When an O atom (neighbours Ga at 1.87 Å (which has 4 O), Zn at 2.12 Å (5 O), In at 2.19 Å (5 O), In at 2.33 Å (5 O); 2.49 Å from the defect) at interstitial H (charge -1; as H on metal; nearest metals In at 1.9 Å, In at 2.0 Å, Ga at 2.7 Å, Ga at 2.8 Å and Zn at 3.0 Å) in amorphous InGaZnO4 (cooled at 3 K/ps) is calculated with r2SCAN ΔSCF (remark: not checked against measurements; a learned potential made the glass; usually not the lowest form at this charge; without the cell's charged background, about 0.2 eV higher per unit of positive charge), the O 1s BE shift vs. mean O BE of the defect-free film is -0.17 eV.

When one HCl molecule in densified a-SiO2 is calculated with r2SCAN on r2SCAN+rVV10 geometries (remark: not checked against measurements; the glass is a bond-switching model; for the intact gas, which may also react with the glass; in some cells the top is approximate, as no saddle converged), the overall permeation barrier along the optimal minimum-energy path (MEP) through the glass, referenced to the isolated gas species (5-cell median) is 2.56 eV and the migration barrier from the lowest-energy site to the highest saddle point on the most favorable path through the glass, median across 5 simulation cells is 2.27 eV.

When the second intermediate in the aqueous cleavage of the Si-O bond of SiF-O at a corner of the cage Si4O6, whose other corners bear H (a cluster model of SiO2) by HF2⁻ (3 further explicit waters, etchant at 1 mol/L, associative path; at this point: adduct) is calculated with ωB97M-V/SMD//B3LYP-D4, the Si-O WBO (bond to leaving group) is 0.45, the charge of the central Si in Knizia's intrinsic atomic orbital scheme is 1.91 e and the IAO atomic charge on the departing O atom is -0.98 e.

We ran ωB97X-D3(BJ) on the product complex of the gas-phase reaction Zr(N(CH3)2)4 + SiH3OH → Zr(N(CH3)2)3(OSiH3) + HN(CH3)2 (singlet; second reactant: a molecular model of a lone silanol, in its smallest model; surface modeled: silica) and found that its H–N separation for the bond created by the reaction is 1.02 angstrom and its MBO(H–N) for the bond formed during the reaction is 0.94.

When Be replacing Al adjacent to an Al-site vacancy in 2H-AlN (M_tot = 2 μ_B at q = +2, M_tot = 1 μ_B at q = +1) is calculated with HISS + one-dimensional multiphonon theory with HSE06 coupling (remark: the same atoms are lower as another defect; such values missed their lab check badly, and real capture can be far faster), the hole capture cross section by direct multiphonon emission at room temperature for the defect in charge state +1 is 1.3e-18 cm².

When the reaction Ti(N(CH3)2)* → Ti* + N(CH3)2* on Si/Ti-terminated C54-TiSi2(131) (axes a < b < c) is calculated with r2SCAN+rVV10//rev-vdW-DF2 (remark: this method puts whole depositions too far uphill), the energy change of the surface reaction, each species adsorbed on its own is 0.72 eV.

When Co replacing Hf in monoclinic HfO2 (space group P21/c) (charge +1, spin 1, about C1 symmetry, nucleus: Co with 6 O at 1.83 to 2.06 Å, part of the defect and with the most spin) is calculated with r2SCAN on HSE06 geometries (remark: a lower, rearranged state exists; the ground state is unsure), the net unpaired spin inside the atomic Voronoi polyhedron is 1.034 electrons.

We ran r2SCAN-D4//ωB97X-D3(BJ) on the gas-phase dissociative ionization e⁻ + GaH2(NMe2) → GaH2 + NMe2⁺ + 2 e⁻ (remark: not checked against measurements; a ground state's spin is unsure; the ion is taken intact, though it has a lower isomer) and found that its thermochemical threshold at 0 K is 11.83 eV.

When P at the Cu(111)/α-quartz SiO2(0001) coincidence interface with O-terminated SiO2 (most stable solute position, Γ = 1/0.66 atoms/nm², 4:1 interface supercell, twisted by 0°, SiO2 lattice strained 2.8% and 2.8%) is calculated with r2SCAN (remark: an idealized interface, with no sites tried inside the SiO2), the shortest P–O interatomic distance involving the solute is 1.60 angstrom, the shortest P–Cu interatomic distance involving the solute is 2.17 angstrom, the q_Bader of the P solute is 1.56 e and the P solute Voronoi volume is 10.6 Å^3.

When O interstitial in amorphous In-Ga-O (In:Ga = 2:1) (electron chemical potential at the CBM, ½O2 as the reservoir) is calculated with HISS (remark: a learned potential made the glass; not checked against measurements, and a related check on crystals missed), the standard deviation of the site-dependent formation energy for the charge state q = 0 is 0.30 eV and the standard deviation of the site-dependent formation energy for the charge state q = -2 is 0.42 eV.

We ran TASK on r2SCAN+rVV10 geometries on a shorted capacitor of tetragonal (P4mm) PbTiO3 (001) between Pt(001) electrodes (17 cation planes thick, ending in PbO, fcc Pt strained to fit the film, abrupt single-domain model, with Sr in place of all the outermost cations at its top interface, at the top electrode) (remark: the same calculation in r2SCAN+rVV10 missed its lab check; carriers spilled into the film in r2SCAN+rVV10, so barriers and fields reflect a pinned band edge, not the interface; includes any change in the interface's bonding) and found that its change in electron Schottky barrier height on polarization reversal (P away from minus toward the electrode) is 2.24 eV.

We ran harmonic transition-state theory on optB88-vdW//rev-vdW-DF2 on the reaction AlH2(Cp)* → AlH2* + (Cp)* on Al-terminated Al3Ta(110) (remark: the same calculation in rev-vdW-DF2 missed its lab check on barriers) and found that its lg(k_fwd/s⁻¹) at 200 °C is 4.0, its lg(k_fwd/s⁻¹) at 300 °C is 5.6, its lg(k_fwd/s⁻¹) at 400 °C is 6.8, its log10(k_rev/s⁻¹) at 300 °C, per site at unit coverages is 10.4 and its log10 of the reactive uptake coefficient per gas-surface collision at T = 300 °C is 0.0.

We ran r2SCAN on wurtzite Al0.67Sc0.33N co-doped with Zn (4.17% of cation sites) and Ti (4.17% of cation sites) (fully relaxed, single Al28Sc16Ti2Zn2N48 SQS, single domain) (remark: not checked against measurements) and found that its piezoelectric tensor element e33 is 2.56 C m⁻², its piezoelectric tensor element e31 is -0.67 C m⁻², its piezoelectric tensor element e15 is -0.21 C m⁻² and its effective thin-film piezoelectric coefficient e31,f is -2.36 C m⁻².

We ran PBE0-D3(BJ)/SMD//B3LYP-D4 on the Si–H bond-breaking reaction of the model silicon cluster Si(SiH3)(OH)2-H with OH⁻ in water (associative pathway, 3 additional explicit waters, etchant concentration 1 mol/L) (remark: this method missed its lab check) and found that its free energy of the product complex with respect to the isolated reactants at 25 °C is -94.5 kJ mol⁻¹.

We ran r2SCAN+rVV10 on MeOH adsorbed on Si(100)-(2×1), with one NH2 and one H on each dimer, and every NH2 on the same side of the row (intact molecule, surface coverage 0.85 nm^-2) and found that its distortion energy of the surface on adsorption is 0.05 eV, its adsorbate strain energy (distortion/interaction analysis) is 0.02 eV, its adsorbate-slab interaction energy, excluding deformation energies is -0.67 eV, its nonlocal dispersion contribution to the adsorption energy is -0.13 eV, its ΔZPVE upon adsorption is 0.04 eV and its highest-frequency harmonic mode of the adsorbate is 3270 cm⁻¹.

When the gas-phase reaction BiH2(vinyl) → BiH3 + C2H2 is calculated with CCSD(T)//ωB97M-V (remark: not checked against measurements; a lower saddle may have been missed), the one-step activation enthalpy at 298 K is 275.2 kJ mol⁻¹.